{"formula": "Cu2PdTi2", "sg": "#129", "case": "neutral Ti_Pd, 40-atom cell, from the pure elements", "xc": "GAM", "remark": "doubtful: it includes the strain energy of another functional's geometry", "E_form [eV]": 1.8}
{"formula": "Au3O4", "sg": "#14", "xc": "hybrid DFT (HSE06)", "mean density of states in a window of roughly ±0.4 eV centred on EF [states/eV per atom]": 0.293}